Simulation summary

amorphous SiO2 with a surface OH density of 4.1 nm⁻², reaction O-H* + Si2H6 → O-SiH2(SiH3)* + H2 (first ligand exchange), slab area 1.45 nm² per cell by rev-vdW-DF2//r²SCAN+rVV10 (remark: r2SCAN+rVV10 missed its lab check on barriers; one patch of a glass that a learned potential made) => reaction barrier with respect to the adsorbed initial state 1.54 eV, ETS relative to the separated reactants 0.99 eV, ΔE‡_rev (adsorbed products → TS) 2.05 eV, overall activation energy (maximum energy increase from any state to any later state, including desorption) 1.54 eV
Si(111), with one H on each top Si atom, etch step (*Si)GeBr3 + HF(g) + H2O(g) → *SiH + GeBr3F(g) + H2O(g) (HF breaking the last Ge-Si back bond, with H2O as the proton's relay), 1.15 nm² cell by rev-vdW-DF2//r²SCAN+rVV10 (remark: r2SCAN+rVV10 missed its lab check on barriers) => activation energy Ea with respect to the adsorbed reactant state 2.60 eV, barrier height relative to the separated reactants 1.80 eV, ΔE‡_rev (adsorbed products → TS) 1.90 eV
Si0.5Ge0.5(100)-(2×1), with one Cl on each dimer atom, reaction Cl* + SiH4 → H* + SiH3Cl, 1.22 nm² cell by ωB97M-V//r²SCAN+rVV10 (remark: r2SCAN+rVV10 missed its lab check on barriers; one random arrangement of the alloy) => reaction barrier from the adsorbed state 1.34 eV, TS energy relative to separated reactants 1.18 eV
a-Si3N4 with an areal density of 4.3 per nm² for NH2 and 4.3 per nm² for NH, reaction N-H* + WOCl4 → N-WCl4(OH)*, simulation cell cross-section 1.16 nm² by r²SCAN+rVV10 (remark: this method missed its lab check on barriers; includes a surface proton's move; its edge-sharing tetrahedra may be unusually reactive; one patch of a glass that a learned potential made; other bonds change too; the slab has a lower form) => reaction barrier from the adsorbed state 1.34 eV